Calculated properties

* Ba4Ga3Si [Pmm2]: phonons alone in r2SCAN, at 300 K conduction-electron mean free path at 300 K calculated with r2SCAN plus any correction for spin-orbit interaction 1.3 nm, phonon-limited electrical resistivity at 300 K (r2SCAN, including any spin-orbit correction) 266.67 μΩ·cm
* Rh1 Sc1 Si2 [Pnma]: phonons alone in r2SCAN, at 300 K conduction-electron mean free path at 300 K calculated with r2SCAN plus any correction for spin-orbit interaction 9.7 nm, phonon-limited electrical resistivity at 300 K 41.25 μΩ·cm
* Hf1 N1 Ta1 [P4/nmm]: the Boltzmann equation for a metal (on r2SCAN's electron-phonon coupling, with PBEsol's spin-orbit correction) conduction-electron mean free path at 300 K calculated with r2SCAN plus any correction for spin-orbit interaction 5.1 nm, phonon-limited electrical resistivity at 300 K 28.91 μΩ·cm, r2SCAN resistivity of a square wire of width 8 nm at 300 K, including any spin-orbit correction 43.4 μΩ·cm, τ_Drude (300 K, r2SCAN, SOC-corrected where applicable) 7.4 fs, resistivity anisotropy ρ_max/ρ_min (r2SCAN, with any spin-orbit correction) 1.27, r2SCAN electron-phonon resistivity at 300 K in the lowest-resistivity direction, including any SOC correction 26.84 μΩ·cm
* Ir4 La8 Sr1 [C2/m]: the Boltzmann equation for a metal (on r2SCAN's electron-phonon coupling, with PBEsol's spin-orbit correction) conduction-electron mean free path at 300 K calculated with r2SCAN plus any correction for spin-orbit interaction 2.6 nm, phonon-limited electrical resistivity at 300 K (r2SCAN, including any spin-orbit correction) 184.55 μΩ·cm, r2SCAN resistivity of a square wire of width 8 nm at 300 K, including any spin-orbit correction 196.7 μΩ·cm, τ_Drude (300 K, r2SCAN, SOC-corrected where applicable) 9.8 fs, ρ_max/ρ_min over crystal directions 1.99, phonon-limited electrical resistivity at 300 K in the lowest-resistivity direction 153.60 μΩ·cm
* B1 Ir3 Sc1 [Pm3̄m]: the Boltzmann equation for a metal (on r2SCAN's electron-phonon coupling, with PBEsol's spin-orbit correction) conduction-electron mean free path at 300 K calculated with r2SCAN plus any correction for spin-orbit interaction 4.7 nm, phonon-limited electrical resistivity at 300 K (r2SCAN, including any spin-orbit correction) 31.44 μΩ·cm, r2SCAN resistivity of a square wire of width 8 nm at 300 K, including any spin-orbit correction 49.9 μΩ·cm, τ_Drude (300 K, r2SCAN, SOC-corrected where applicable) 9.7 fs, resistivity anisotropy ρ_max/ρ_min (r2SCAN, with any spin-orbit correction) 1.00, r2SCAN electron-phonon resistivity at 300 K in the lowest-resistivity direction, including any SOC correction 31.44 μΩ·cm
* Nb3 Sc2 Si3 [Amm2]: phonons alone in r2SCAN, at 300 K conduction-electron mean free path at 300 K calculated with r2SCAN plus any correction for spin-orbit interaction 5.8 nm, phonon-limited electrical resistivity at 300 K (r2SCAN, including any spin-orbit correction) 71.19 μΩ·cm
* B32 LiCd: phonons alone in r2SCAN, at 300 K conduction-electron mean free path at 300 K calculated with r2SCAN plus any correction for spin-orbit interaction 12.8 nm, phonon-limited electrical resistivity at 300 K (r2SCAN, including any spin-orbit correction) 8.28 μΩ·cm
* C1 Sc3 Zn1 [Imma]: phonons alone in r2SCAN, at 300 K conduction-electron mean free path at 300 K calculated with r2SCAN plus any correction for spin-orbit interaction 1.6 nm, phonon-limited electrical resistivity at 300 K (r2SCAN, including any spin-orbit correction) 181.60 μΩ·cm